Simulation summary

harmonic transition-state theory on RPBE//rev-vdW-DF2 gives the reaction Rh(C2H4)2(Cp)* → Rh(cyclo[CCHCHCHCH])(C2H4)2* + H* on Rh(111) precovered with 12.7 H per nm² (1.57 nm² cell) (remark: may be too fast, as any rise to the separated fragments isn't counted; the reactant is unbound in this method, so this means little) a log10 of the rate constant of the forward reaction in s⁻¹ at 200 °C of 10.1, a log10 of the rate constant of the forward reaction in s⁻¹ at 300 °C of 10.5 and a log10 of the rate constant of the forward reaction in s⁻¹ at 400 °C of 10.8. PBE0-D3(BJ) gives gaseous InMe2(GeH3) an electric dipole moment of 1.36 D, a HOMO energy level of -6.83 eV, a calculated HOMO–LUMO gap of 5.33 eV, a zero-point correction of 243.8 kJ mol⁻¹, a S°(298 K) of 434 J/(mol K) and a harmonic vibrational frequency of the most intense IR band of 2111 1/cm. r2SCAN meta-GGA predicts that Ge on Zr's site in HfZrO4 (space group P21) (an ordered alloy) has a closest germanium–oxygen distance, charge state -2 of 2.00 angstrom and a displacement of Ge from the lattice site in charge state -2 of 0.23 angstrom. rev-vdW-DF2 predicts that the RuO(acac) adsorbate on Ru(0001) (acac: acetylacetonate) has a shortest bond from adsorbate Ru to surface Ru of 2.35 angstrom, a shortest interfacial C–Ru bond, adsorbate C to surface Ru of 2.21 angstrom, a shortest interfacial O–Ru bond, adsorbate O to surface Ru of 2.06 angstrom, a maximum C-C bond length within the adsorbate of 1.51 angstrom, a longest Ru-O bond length in the adsorbate of 2.10 angstrom and a longest C-O bond length in the adsorbate of 1.38 angstrom. r2SCAN meta-GGA gives crystalline germanium (Fd-3m) with 2.0×10²⁰ cm⁻³ of phosphorus impurities occupying 0.463% of the lattice sites (periodic array of neutral dopants, at the undoped r2SCAN lattice, no spin-orbit coupling, conduction band edge taken at L) (remark: the same calculation in HSE06 missed its lab check; the band edge that is followed isn't the host's outermost in this method) a calculated change in E_g on adding as many electrons to the undoped host in jellium of -0.002 eV. rev-vdW-DF2 gives the band of the umbrella of SiH3 bonded to Ge (one mode per cell) at the reacting site after the step SiH4(g) → SiH3* + H* (at neighbouring atoms of two dimers in one row (bare Si and bare Ge)) on adsorbate-free Si(001)-(2x1) (2.4 nm² cell) (remark: not checked against measurements; the product may have lower forms) an absolute IR intensity A per cell (E-field perpendicular to the surface) of 140 km/mol. r2SCAN+rVV10 predicts that monolayer H-MoSTe (S-Mo-Te from bottom to top) on monolayer MoSe2 with AbA CaC stacking (sites lettered from the bottom, anions in capitals, strained to a common lattice) (remark: not checked against measurements) has a valence-band maximum (VBM) at Γ vs. vacuum above the slab of -3.842 eV, a VBM weight on layer 1 from the bottom of 61 %, a VBM weight on layer 2 from the bottom of 39 %, an energy of the conduction band bottom at 0.56 of the Γ-to-K line with the top-side vacuum level set to zero of -3.336 eV, a CBM weight on layer 1 from the bottom of 2 % and a CBM weight on layer 2 from the bottom of 98 %. HSE06 hybrid DFT gives C14 ScOs2 (r2SCAN structure) a ρ₀λ product along a (constant mean free path approximation) of 19.5 ×10⁻¹⁶ Ω m², a (ρ₀λ)_c, constant mean free path of 6.43 ×10⁻¹⁶ Ω m² and a ρλ (constant λ, from direction-averaged σ) of 11.6 ×10⁻¹⁶ Ω m². LAK on r2SCAN geometries predicts that an In atom (neighbours O at 2.10, 2.11, 2.12, 2.19 and 2.43 Å; nearest metal Ga at 3.33 Å; 2.53 Å from the defect) at an O vacancy (charge +1; the missing O was bonded to 3 In and 1 Ga; nearest metals In at 2.1 Å, In at 2.3 Å, Ga at 2.3 Å, In at 2.5 Å and Ga at 3.4 Å) in amorphous InGaZnO4 (a-InGaZnO4) (remark: a learned potential made the glass; it may ionize in a larger cell; this form is never the stable one in HSE06) has a site-projected s spin magnetisation (PAW sphere) of 0.021 electrons, a n_p↑ − n_p↓ within the atomic PAW sphere of -0.001 electrons and a net spin of d character in the atom's projector augmented-wave sphere of 0.000 electrons. PBEsol on r2SCAN geometries gives a single Cu impurity in hydrogenated a-SiC with 42% H (mean over cells' lowest sites) (remark: not checked against measurements; the glass is a bond-switching model) a donor level (+1/0) above E_v of 1.01 eV and an acceptor ionization energy (0/-1) of 1.28 eV. rev-vdW-DF2 predicts that the reaction (Cp)* → cyclo[CCHCHCHCH]* + H* on Ni/Si-terminated NiSi(111) precovered with 13.0 Si per nm² (1.16 nm² cell) (remark: this method missed its lab check on clean surfaces' barriers) has a barrier height from the adsorbed reactant to the transition state of 1.39 eV, a reverse activation energy relative to the separately adsorbed products of 1.52 eV and a coverage-induced shift of the transition-state energy from its clean-surface value, both relative to the gas phase of 0.67 eV. ωB97M-V/SMD//B3LYP-D4 predicts that In–O bond cleavage in In(OH)2(H2O)-OIn(OH)2(H2O) (a cluster model of In2O3) by HCl in aqueous solution (3 further explicit waters, etchant at 1 mol/L, its parts already together, a path on which the metal first binds the new group) (remark: this method missed its lab check; the metal has fewer neighbors than in many solids, so may react far more easily than its film; the metal may hold too few waters; ωB97M-V's barriers on metals are below measured ones; forms with a further bridge, which can be much lower, were left out) has an overall free-energy barrier ΔG‡ (25 °C, largest climb from the reactants or any earlier minimum) of 36.5 kJ mol⁻¹ and a decadic logarithm of the Eyring–Polanyi rate per bond in s⁻¹ at 25 °C with the pre-formed etchant complex at 1 mol dm⁻³ of 6.4. transition-state theory on rev-vdW-DF2//r2SCAN+rVV10 predicts that the reaction O-H* + Ru(tmm)(CO)3 → O-Ru(CO)3(tmm·H)* (Ru(tmm)(CO)3 = tricarbonyl(trimethylenemethane)ruthenium) at a full inhibitor layer of butylphosphonic acid (bound by BuPO3H2 + OH* → PC4H10O3* + H2O; 3.3 per nm²), less one molecule per cell, on amorphous HfO2 surface bearing 6.7 OH groups per nm² (1.19 nm² cell, gas at 10 Pa) (remark: not checked against measurements; from a constrained structure, not a true saddle; one patch of a glass that a learned potential made; the true top may be higher; with estimated vibrations) has an Arrhenius activation energy referenced to the adsorbed state at 250 °C of 1.25 eV, a log k (base 10, k in s⁻¹) for the surface reaction from the adsorbed state at 250 °C of -0.1 and a log10 of the forward rate per site in s⁻¹ at 250 °C, ignoring the reverse reaction of -6.2. DD-PBE0 on r2SCAN geometries predicts that an extra Ru atom in organosilicate glass (SiCOH) with one methyl group to three Si (mean over cells' lowest sites) (remark: not checked against measurements; the glass is a bond-switching model; this method may prefer other sites) has a double donor level (+2/+1) above E_v of 3.32 eV, a donor level (+1/0) above E_v of 6.17 eV and an acceptor ionization energy (0/-1) of 7.49 eV. ωB97M-V/SMD//B3LYP-D4 predicts that the second transition state for Si–N bond breaking in SiCN wet etching by aqueous F⁻ (cluster model Si(CH3)(NH2)2-NHSiH3) (3 further explicit waters, etchant at 1 mol/L, associative path; at this point: H transfer) has a WBI of the Si–N bond to the leaving group of 0.43, a central Si atomic charge (IAO) of 1.70 e and a charge of the departing N atom in the intrinsic atomic orbital basis of -1.04 e. LAK on r2SCAN geometries gives a Zn atom (bonded to 4 O; 2.40 Å from the defect) at interstitial H (charge -1; as a hydroxyl; nearest metals Ga at 2.3 Å, Zn at 2.4 Å, Zn at 2.7 Å, Zn at 2.8 Å and In at 3.0 Å) in amorphous phase of In-Ga-Zn-O with 1:3:6 cation stoichiometry (remark: such values missed their lab check; a learned potential made the glass; metals trap two of the electrons, and in HSE06 such forms are almost never as stable as charge +1) a ⁶⁷Zn NQCC (C_Q) of -29.4 MHz. r2SCAN+rVV10 gives SiMe3Cl adsorbed on bare In0.5Ga0.5As(110) (coverage 0.69 per nm², intact) (remark: the alloy is an ordered stand-in) a net atoms-in-molecules (Bader) charge on the adsorbate of 0.01 e and a vacuum energy level shift on adsorption of -0.73 eV. ωB97M-V//r2SCAN+rVV10 with a CCSD(T) cluster correction gives the etch step (*O)2SiF(OH) + HF(g) → (*O)2SiF2 + H2O(g) (HF replacing OH) on a-SiO2 surface, OH coverage 4.1 nm⁻² (at a site where one Si atom starts bonded to F at 1.59, O at 1.59, O at 1.61, O at 1.63 Å, 1.45 nm² cell) (remark: not checked against measurements; one patch of a glass that a learned potential made; one site of one small amorphous model; the reference surface relaxed to a lower form; the surface is metastable, as it has a lower form) a reactant adsorption energy before reaction (negative means binding) of -0.45 eV, an E_rxn, isolated reactants to isolated products of -0.28 eV, a ΔE_rxn (separated reactants → adsorbed products, before desorption) of -0.59 eV and a desorption energy of the product molecule of 0.31 eV. HSE06 + Boltzmann transport with a constant mean free path gives ScZn2 (space group P63/mmc) (r2SCAN structure) (remark: not checked against measurements) a transverse ordinary magnetoresistance Δρ/ρ_0 (three-axis mean, B × mean free path = 100 T·nm) of 4.4 %, a transverse ordinary magnetoresistance Δρ/ρ_0 (three-axis mean, B × mean free path = 1000 T·nm) of 79 %, an orbital LMR at B × MFP = 100 T nm (mean of three axes) of 2.2 % and an orbital LMR at B × MFP = 1000 T nm (mean of three axes) of 30 %. r2SCAN+rVV10 predicts that the reaction HBr(g) → HBr(surface, split or whole) on initially bare α-Al2O3(0001), after adsorbing 0.7 HBr per nm² (1.37 nm² cell) (remark: not checked against measurements) has an average ΔE of reaction over the coverage range from zero to the present coverage of -2.25 eV. r2SCAN meta-GGA predicts that an O atom (bonded to 1 In and 3 Zn; 3.02 Å from the defect) at an O vacancy (charge 0; the missing O was bonded to 2 In and 2 Zn; nearest metals In at 1.8 Å, In at 2.2 Å, Zn at 2.4 Å, Zn at 3.0 Å and Zn at 3.4 Å) in amorphous phase of In-Ga-Zn-O with 1:1:4 cation stoichiometry (remark: such values missed their lab check; a learned potential made the glass; it may ionize in a larger cell) has a NQCC C_Q for ¹⁷O of 2.44 MHz and a quadrupolar asymmetry parameter η_Q of 0.34. rev-vdW-DF2 predicts that MoO(OH)Br2 bound to the silicon-terminated (10-11) face of hexagonal-phase MoSi2 has a net QTAIM charge on the adsorbate of -1.79 e, a Δφ on adsorption at 1.07 nm² per adsorbate of 0.25 eV and a highest harmonic vibrational frequency of the adsorbate of 3469 1/cm. rev-vdW-DF2 gives AlH3(a) → AlH2(a) + H(a) on the Al-terminated (110) face of Al3Ti (remark: this method missed its lab check) a barrier height from the adsorbed reactant to the transition state of 0.29 eV and an E_TS relative to the gas-phase reactant of -1.65 eV. DFT (PBEsol) gives layered hexagonal AlN doped with 4.17 cat% B, held flat (clamped to the wurtzite phase's (0001) plane at -3% biaxial strain, one quasi-random Al46B2N48 cell) (remark: not checked against measurements) an energy relative to the wurtzite film of 624.4 meV per formula unit.